Computed values

Q: What does r2SCAN on HSE06 geometries give for interstitial Fe paired with Au on a lattice site in diamond cubic Si [Fd-3m] (net charge -1, S = 2 spin state, roughly Cs-symmetric) (remark: the ground state is unsure)?
A: The net spin magnetization summed over all Au sites is 0.14 electrons, the net spin magnetization summed over all Fe sites is 2.69 electrons and the net spin magnetization summed over all Si sites is 1.17 electrons.

Q: What does DD-PBE0 on HSE06 geometries give for substitutional Au on the Si site in β-SiC (3C stacking, Q = -2 e, electron spin 1/2, symmetry ≈ Cs)?
A: The net spin magnetization summed over all Au sites is 0.23 electrons, the net spin magnetization summed over all C sites is 0.67 electrons and the net spin magnetization summed over all Si sites is 0.10 electrons.